{"formula": "free-standing Hf0.5Zr0.5O2 slab (parent phase: polar orthorhombic Pca21, orientation: (001), cation layers: 6)", "case": "polar axis along c, alternating Hf and Zr planes, 1 OH⁻ adsorbed on the positive surface and 1 H⁺ on the negative surface per 26 Å² cell", "xc": "r2SCAN on r2SCAN+rVV10 geometries", "remark": "not checked against measurements", "γ_surf (mean of both faces, relative to the crystal and free H2O at 0 K) [J/m²]": 1.3, "relative energy (references: bulk monoclinic P21/c and free H2O, 0 K) [meV per cation]": 407.5, "polymorph energy of the bulk from which the slab was cut, measured from the monoclinic (P21/c) bulk [meV per cation]": 55.3}
{"formula": "a free-standing (100) film of 8 cation layers cut from monoclinic (P21/c) ZrO2", "case": "bare", "xc": "r2SCAN on r2SCAN+rVV10 geometries", "remark": "not checked against measurements", "γ_surf (mean of both faces) [J/m²]": 1.7, "energy with respect to the bulk monoclinic (P21/c) phase [meV per cation]": 373.9, "vacuum-level difference ΔE_vac between the two sides (absolute value) [eV]": 0.00}
{"formula": "free-standing (111) slab of nonpolar orthorhombic (Pbcn) HfO2 with 4 cation layers", "case": "clean slab, indexed to a 4.9 × 5.7 × 5.2 Å bulk cell", "xc": "LDA on r2SCAN+rVV10 geometries", "remark": "not checked against measurements; it may have no barrier to the lower form; only metastable", "γ_surf (mean of both faces) [J/m²]": 1.6, "energy with respect to the bulk monoclinic (P21/c) phase [meV per cation]": 776.1, "vacuum-level difference ΔE_vac between the two sides (absolute value) [eV]": 0.00}